Computed values

DFT (r2SCAN) predicts that In3Sr2Zn2 (Cmcm) has a nearest-neighbour spacing d(Zn–Zn) of 2.66 Å, a shortest Zn–In bond length of 2.71 Å and a shortest Sr–In bond length of 3.33 Å. r2SCAN+rVV10 gives BiLa4OSn (Cmcm) a cell volume per atom of 29.6 Å³/atom. DFT (r2SCAN) gives GeMn4S8 (R-3m) an average Bader volume of Mn of 9.6 Å³, an average Bader volume of Ge of 13.6 Å³ and an average Bader volume of S of 24.5 Å³. DFT (r2SCAN) predicts that CaGe2Pt5 (Immm) has a shear modulus G of 62.5 GPa, an E of 167 GPa, a ν of 0.33, a mass density of 14 g/cm³, an incompressibility K of 163 GPa and a universal anisotropy index A^U of 0.51. DFT (r2SCAN) gives Ba2NiCuAs2 (P-6m2) a Bader partial charge averaged over Ba sites of 1.28 e, a Bader partial charge averaged over Ni sites of -0.23 e, a Bader partial charge averaged over Cu sites of -0.07 e and a Bader partial charge averaged over As sites of -1.13 e. r2SCAN+U gives W2O5 (P2/m) a Bader partial charge averaged over W sites of 2.90 e and a Bader partial charge averaged over O sites of -1.16 e. r2SCAN+U+rVV10 shifted to the HSE06 gap gives K2Fe2O(C2O4)2Cl2·4H2O (Fdd2) a real part of the refractive index for E ∥ a at 589 nm of 1.72, a refractive index along the b axis at 589 nm of 1.73 and a refractive index nc at 589 nm of 1.66. r2SCAN+rVV10 predicts that CsNaPdSb2 (Cmcm) has an electron effective mass mn* (density of states) of 3.6 m0, a conduction-band effective DOS at room temperature of 1.7e+20 cm^-3, a ΔE to next CB of 0.00 eV, an effective hole mass of 0.78 m0, a valence-band density-of-states effective mass of 2.1 m0 and a valence-band effective DOS at room temperature of 7.5e+19 cm^-3. r2SCAN+rVV10 gives C6H6BIO2 (P-1) a size of the I NMR quadrupolar coupling CQ of 1742 MHz and a highest I NQR frequency of 521 MHz. DFT (r2SCAN) predicts that NpRh3 (Pm-3m) has an average Bader volume of Np of 16.6 Å³ and an average Bader volume of Rh of 16.1 Å³. DFT (r2SCAN) predicts that clathrate-I Si23Sr4 has a cell volume per atom of 20.0 Å³/atom. DFT (r2SCAN) predicts that BiFeO6Sr2 (I4/m) has an average spin moment per Fe atom including induced moments of 4.78 μB. DFT (r2SCAN) gives CaPdAu6 (P4/mmm) an imaginary dielectric function ε2 (interband only) at 3 eV of 8.0 and an imaginary dielectric function ε2 (interband only) at 5 eV of 5.4. DFT (r2SCAN) gives CoTiV2 (Immm) a CIE L* of 81, a CIE a* of 0.00, a CIE b* of 3 and a CIELAB chroma of 3. DFT (r2SCAN) gives LaPt2Si (Cmcm) an optical absorption per unit volume of a small spherical particle in water between 400 and 700 nm of 18 μm²/μm³ and an optical absorption per unit volume of a small spherical particle in water between 700 and 1350 nm of 8.8 μm²/μm³. r2SCAN+U gives CsFeNaO3 (Cmcm) a formation energy from the elements of -1.57 eV/atom. DFT (r2SCAN) predicts that Ca2MgMoN4 (Pmn21) has a calculated band gap of 2.84 eV. r2SCAN+rVV10 shifted to the HSE06 gap predicts that ClCrSe (P3m1) has a calculated onset energy in excess of the band gap Eg of 0.51 eV, a direct absorption edge (α = 10 μm⁻¹) of 3.10 eV, a direct contribution to the absorption coefficient at 589 nm of 0.00 per μm and a theoretical maximum power conversion efficiency of a 0.5 μm thick solar cell from direct absorption of 4.1 %. r2SCAN+U gives Ca8Mn5O23Ti3 (Pmm2) a 3d orbital population per Mn atom (occupied states) of 4.8, a band center ε_3d − EF of occupied Mn states of -4.73 eV, a 3d orbital population per Ti atom (occupied states) of 2.0, a band center ε_3d − EF of occupied Ti states of -4.72 eV, a 2p orbital population per O atom (occupied states) of 5.1 and a band center ε_2p − EF of occupied O states of -3.67 eV. r2SCAN+U predicts that A-site-ordered perovskite Cu3Mn4O12Th has an unscreened intraband plasma energy of 2.52 eV, a solar absorptance αs (opaque) of 74 %, a visible transmittance T_vis at a film thickness of 10 nm of 75 % and an average interband ε₂ between 800 and 2500 nm of 4.0. DFT (r2SCAN) predicts that Ga2O7Ti2 (P21/c) has a B/G ratio of 2.93, a speed of sound (longitudinal) of 5.51 km s⁻¹, a speed of sound (transverse waves) of 2.67 km s⁻¹, a vm of 3.00 km s⁻¹, a Debye temperature θD of 384 K and a lower limit of lattice thermal conductivity of 1.1 W/(m K). DFT (r2SCAN) gives CHf2Zn2 (R-3m) a real permittivity ε′ at 633 nm of -12 and an imaginary part of the dielectric function at 633 nm of 31. hybrid DFT (HSE06) gives Cs2Cu2K4O5 (C2/m) a calculated band gap of 2.80 eV. r2SCAN+rVV10 gives LiPuI3 (P21/m) a magnetic moment per atom of 1.20 Bohr magnetons per atom. r2SCAN+SOC gives Br6GeMgRb2 (Fm-3m) a valence-band spin-splitting energy of 0.00 meV, a valence-band spin-splitting strength αv of 0.00 eV Å, a spin splitting of the conduction band of 0.00 meV and a coefficient α of the linear-in-k spin splitting in the conduction band of 0.00 eV Å. r2SCAN shifted to the HSE06 gap predicts that As2Ba2OZn2 (C2/m) has a calculated onset energy in excess of the band gap Eg of 0.46 eV, a direct absorption edge (α = 10 μm⁻¹) of 2.59 eV, a direct contribution to the absorption coefficient at 589 nm of 2.9 per μm and a theoretical maximum power conversion efficiency of a 0.5 μm thick solar cell from direct absorption of 19.4 %. r2SCAN+rVV10 predicts that Sr4IrCl3 (P2/c) has a formation energy from the elements of -1.64 eV/atom. hybrid DFT (HSE06) predicts that FInNb4O5 (P4/mmm) has a calculated band gap including spin-orbit coupling of 0.00 eV. DFT (r2SCAN) predicts that In2La3Zn3 (Cmcm) (remark: metallic, and in good metals electrons carry most of the heat) has a B/G ratio of 1.85, a speed of sound (longitudinal) of 3.68 km s⁻¹, a speed of sound (transverse waves) of 2.06 km s⁻¹, a vm of 2.29 km s⁻¹, a Debye temperature θD of 231 K and a lower limit of lattice thermal conductivity of 0.49 W/(m K). r2SCAN+rVV10 predicts that Br8Ce2Sn (C2/m) has a calculated smallest valence-to-conduction band separation at the same k-point of 1.05 eV and a calculated band gap including spin-orbit coupling of 0.97 eV. r2SCAN+rVV10 gives KCeGeS4 (P21) a magnetization of 0.064 T. r2SCAN+rVV10 gives C6H7N3O (C2/c) a hole eff. mass (c direction) of 12 m0 and a mh* (∥ b) of 38 m0.